Calculated properties

We ran PBEsol on Ca2LiNTe [No. 123] (remark: without LO-TO splitting) and found that its highest zone-center phonon is 390 cm⁻¹.

We ran HSE06 on Ag3SO4F [P-43m] (at 8 GPa) (remark: without LO-TO splitting) and found that its highest zone-center phonon is 1125 cm⁻¹.

When PtCd2O4 [No. 55] (at the lattice parameters of Ca2PtO4) is calculated with PBEsol (remark: without LO-TO splitting), the highest zone-center phonon is 584 cm⁻¹.

We ran PET-OMAD-S+D3(BJ) (machine-learned potential) on MgCaAsCl [No. 166] (remark: without LO-TO splitting) and found that its highest zone-center phonon is 295 cm⁻¹.

We ran LDA on MgCaRb2F6 [No. 225] (remark: without LO-TO splitting) and found that its highest zone-center phonon is 507 cm⁻¹.

We ran HSE06 on Ir2MoTi3 [No. 65] (remark: without LO-TO splitting) and found that its highest zone-center phonon is 310 cm⁻¹.

We ran PBEsol on Pt4Zn6LiAu [I4/mmm] (remark: without LO-TO splitting) and found that its highest zone-center phonon is 355 cm⁻¹.

We ran PET-OMAD-S (machine-learned potential) on Mg2Cd2SSe3 [No. 156] (remark: without LO-TO splitting) and found that its highest zone-center phonon is 343 cm⁻¹.

When FeMo2 [No. 164] (at 2.5 GPa) is calculated with r²SCAN (remark: without LO-TO splitting), the highest zone-center phonon is 253 cm⁻¹.

When KFeO3 [R3] is calculated with HSE06 (remark: without LO-TO splitting), the highest zone-center phonon is 672 cm⁻¹.

When hcp nickel is calculated with HISS (remark: without LO-TO splitting), the highest zone-center phonon is 250 cm⁻¹.

We ran PBEsol on Al2GaN3 [No. 129] (at 5 GPa) (remark: without LO-TO splitting) and found that its highest zone-center phonon is 812 cm⁻¹.